Computed values

r2SCAN+rVV10//rev-vdW-DF2 gives an adlayer of chd on Ir(100) (1.19 nm² cell, chd: 1,3-cyclohexadiene) (remark: not checked against measurements) a ΔE_ads per adsorbate (mean, 0.8 nm^-2, negative = exothermic) of -3.39 eV, a ΔE_ads per adsorbate (mean, 1.7 nm^-2, negative = exothermic) of -3.37 eV, a ΔE_ads per adsorbate (mean, 2.5 nm^-2, negative = exothermic) of -2.86 eV and a ΔE_ads per adsorbate (mean, 3.4 nm^-2, negative = exothermic) of -2.64 eV. RPBE//rev-vdW-DF2 gives NO overlayer on Rh(100) (1.16 nm² of surface per periodic cell) a ΔE_ads per adsorbate (mean, 0.9 nm^-2, negative = exothermic) of -2.16 eV, a ΔE_ads per adsorbate (mean, 3.4 nm^-2, negative = exothermic) of -2.15 eV, a ΔE_ads per adsorbate (mean, 5.2 nm^-2, negative = exothermic) of -2.10 eV, a ΔE_ads per adsorbate (mean, 6.9 nm^-2, negative = exothermic) of -2.08 eV, a ΔE_ads per adsorbate (mean, 8.6 nm^-2, negative = exothermic) of -2.01 eV and a ΔE_ads per adsorbate (mean, 10.3 nm^-2, negative = exothermic) of -1.90 eV. rev-vdW-DF2 predicts that CH₃ adsorbed on the η2-phase CuAl (001) surface, Al/Cu-terminated, in the b < c < a cell setting (1.23 nm² of surface per periodic cell) (remark: not checked against measurements; the surface itself rearranges) has a ΔE_ads per adsorbate (mean, 9.7 nm^-2, negative = exothermic) of -1.88 eV.